3R-WS$_{2}$, 2D sheet, 2-layer slab | LDA+SOC (remark: doubtful) | E$_{vac}$ − E$_{CBM}$: 4.27 eV